DFT results

TaCo8 in I4/mmm by HSE06 => calculated band gap 0.00 eV
tetragonal ordered GaP<sub>0.8</sub>Sb<sub>0.2</sub>(100) surface in No. 82, film thickness 8.8 Å by PBEsol => calculated band gap 0.84 eV
Au5BiS4 in P-1 by PBEsol => calculated band gap 0.00 eV
triclinic ordered CdAs<sub>1.75</sub>P<sub>0.25</sub> in No. 1 by AM05 => calculated band gap 1.06 eV